Computed values

harmonic transition-state theory on optB88-vdW//rev-vdW-DF2 gives O2(ads) → 2 O(ads) on Cu(111) (remark: the same calculation in rev-vdW-DF2 missed its lab check on barriers) a decadic logarithm of the forward rate coefficient in s⁻¹ at 200 °C of 12.4, a decadic logarithm of the forward rate coefficient in s⁻¹ at 300 °C of 12.5, a decadic logarithm of the forward rate coefficient in s⁻¹ at 400 °C of 12.6, a log₁₀(k_−1/s⁻¹), reverse step, per site with θ = 1 for each reacting adsorbate, T = 300 °C of -8.7 and a reactive sticking coefficient at 300 °C (log10) of 0.0. harmonic transition-state theory on rev-vdW-DF2 gives the reaction CH2C(O)CHC* + O* → CHC(O)CHC* + OH* on the Mo(110) surface (remark: this method missed its lab check on barriers) a log10 of the forward rate coefficient in s⁻¹ per surface site at 200 °C, for unit coverages of the reactants of -2.9, a log10 of the forward rate coefficient in s⁻¹ per surface site at 300 °C, for unit coverages of the reactants of -0.2, a log10 of the forward rate coefficient in s⁻¹ per surface site at 400 °C, for unit coverages of the reactants of 1.8 and a log₁₀(k_−1/s⁻¹), reverse step, per site with θ = 1 for each reacting adsorbate, T = 300 °C of 9.5. harmonic transition-state theory on r2SCAN+rVV10//rev-vdW-DF2 predicts that the dissociation step *RhH(CO)2 → *RhH(CO) + *CO on the (111) facet of Rh (remark: the same calculation in rev-vdW-DF2 missed its lab check on barriers; the slab's lower magnetic state isn't used) has a decadic logarithm of the forward rate coefficient in s⁻¹ at 200 °C of 9.8, a decadic logarithm of the forward rate coefficient in s⁻¹ at 300 °C of 10.4, a decadic logarithm of the forward rate coefficient in s⁻¹ at 400 °C of 10.8 and a log₁₀(k_−1/s⁻¹), reverse step, per site with θ = 1 for each reacting adsorbate, T = 300 °C of 10.3. harmonic transition-state theory on RPBE//rev-vdW-DF2 predicts that the dissociation of adsorbed CH3CH2OH into adsorbed CH3CH2O and H on Ir(111) has a decadic logarithm of the forward rate coefficient in s⁻¹ at 200 °C of 6.6, a decadic logarithm of the forward rate coefficient in s⁻¹ at 300 °C of 7.6, a decadic logarithm of the forward rate coefficient in s⁻¹ at 400 °C of 8.4, a log₁₀(k_−1/s⁻¹), reverse step, per site with θ = 1 for each reacting adsorbate, T = 300 °C of 9.6 and a reactive sticking coefficient at 300 °C (log10) of -9.7. harmonic transition-state theory on optB88-vdW//rev-vdW-DF2 gives the dissociation of adsorbed BH2N(CH3)2 into adsorbed BHN(CH3)2 and H on W(110) (remark: the same calculation in rev-vdW-DF2 missed its lab check on barriers) a decadic logarithm of the forward rate coefficient in s⁻¹ at 200 °C of 9.8, a decadic logarithm of the forward rate coefficient in s⁻¹ at 300 °C of 10.5, a decadic logarithm of the forward rate coefficient in s⁻¹ at 400 °C of 11.1, a log₁₀(k_−1/s⁻¹), reverse step, per site with θ = 1 for each reacting adsorbate, T = 300 °C of 9.2 and a reactive sticking coefficient at 300 °C (log10) of 0.0. harmonic transition-state theory on r2SCAN+rVV10//rev-vdW-DF2 gives the reaction CCHCHCHC(C)CHC* → CCHC(C)CHCHCC* + H* on Ru(0001) precovered with 2.0 CN per nm² (1.02 nm² cell) (remark: the same calculation in rev-vdW-DF2 missed its lab check on clean surfaces' barriers) a decadic logarithm of the forward rate coefficient in s⁻¹ at 200 °C of -1.1, a decadic logarithm of the forward rate coefficient in s⁻¹ at 300 °C of 1.5, a decadic logarithm of the forward rate coefficient in s⁻¹ at 400 °C of 3.3 and a log₁₀(k_−1/s⁻¹), reverse step, per site with θ = 1 for each reacting adsorbate, T = 300 °C of 3.4. harmonic transition-state theory on r2SCAN+rVV10//rev-vdW-DF2 gives the reaction AlH2(Cp)* → AlH2* + (Cp)* on Al/Ir-terminated IrAl(110) (remark: the same calculation in rev-vdW-DF2 missed its lab check on barriers; a bond is so stretched that an adsorbate may be little more than its pieces; the barrier may be far too high, as the path may not begin at the reactant's lowest pose) a decadic logarithm of the forward rate coefficient in s⁻¹ at 200 °C of -7.4, a decadic logarithm of the forward rate coefficient in s⁻¹ at 300 °C of -3.9, a decadic logarithm of the forward rate coefficient in s⁻¹ at 400 °C of -1.4 and a log₁₀(k_−1/s⁻¹), reverse step, per site with θ = 1 for each reacting adsorbate, T = 300 °C of -1.9. harmonic transition-state theory on optB88-vdW//rev-vdW-DF2 predicts that the reaction CH3C(CH2)C(CH2)CH2* → CH2C(CH2)C(CH2)CH2* + H* on Ru/Si-terminated CsCl-type RuSi(110) (remark: the same calculation in rev-vdW-DF2 missed its lab check on barriers) has a decadic logarithm of the forward rate coefficient in s⁻¹ at 200 °C of 5.3, a decadic logarithm of the forward rate coefficient in s⁻¹ at 300 °C of 6.6, a decadic logarithm of the forward rate coefficient in s⁻¹ at 400 °C of 7.6 and a log₁₀(k_−1/s⁻¹), reverse step, per site with θ = 1 for each reacting adsorbate, T = 300 °C of 9.5. harmonic transition-state theory on RPBE//rev-vdW-DF2 predicts that O atom transfer from adsorbed MoOCl to the Si-terminated (112) surface of tetragonal MoSi2, leaving MoCl* has a decadic logarithm of the forward rate coefficient in s⁻¹ at 200 °C of 0.9, a decadic logarithm of the forward rate coefficient in s⁻¹ at 300 °C of 3.1, a decadic logarithm of the forward rate coefficient in s⁻¹ at 400 °C of 4.5 and a log₁₀(k_−1/s⁻¹), reverse step, per site with θ = 1 for each reacting adsorbate, T = 300 °C of 2.7. harmonic transition-state theory on optB88-vdW//rev-vdW-DF2 gives AlClI2(ads) → AlClI(ads) + I(ads) on Al-terminated γ-TiAl(110) (remark: the same calculation in rev-vdW-DF2 missed its lab check on barriers; no saddle was found on the path) a decadic logarithm of the forward rate coefficient in s⁻¹ at 200 °C of 12.6, a decadic logarithm of the forward rate coefficient in s⁻¹ at 300 °C of 12.8, a decadic logarithm of the forward rate coefficient in s⁻¹ at 400 °C of 12.9, a log₁₀(k_−1/s⁻¹), reverse step, per site with θ = 1 for each reacting adsorbate, T = 300 °C of 12.5 and a reactive sticking coefficient at 300 °C (log10) of 0.0. harmonic transition-state theory on r2SCAN+rVV10//rev-vdW-DF2 gives the dissociation step *CH3N(CH)N → *CH3NN + *CH on the (111) facet of Pt (remark: the same calculation in rev-vdW-DF2 missed its lab check on barriers) a decadic logarithm of the forward rate coefficient in s⁻¹ at 200 °C of 6.0, a decadic logarithm of the forward rate coefficient in s⁻¹ at 300 °C of 7.4, a decadic logarithm of the forward rate coefficient in s⁻¹ at 400 °C of 8.4 and a log₁₀(k_−1/s⁻¹), reverse step, per site with θ = 1 for each reacting adsorbate, T = 300 °C of -1.7. harmonic transition-state theory on optB88-vdW//rev-vdW-DF2 predicts that surface decomposition of Al(CH3)Cl* to Al(CH3)* + Cl* on the Al termination of Al3Ti(110) (remark: the same calculation in rev-vdW-DF2 missed its lab check on barriers) has a decadic logarithm of the forward rate coefficient in s⁻¹ at 200 °C of 10.3, a decadic logarithm of the forward rate coefficient in s⁻¹ at 300 °C of 10.8, a decadic logarithm of the forward rate coefficient in s⁻¹ at 400 °C of 11.1 and a log₁₀(k_−1/s⁻¹), reverse step, per site with θ = 1 for each reacting adsorbate, T = 300 °C of 12.5.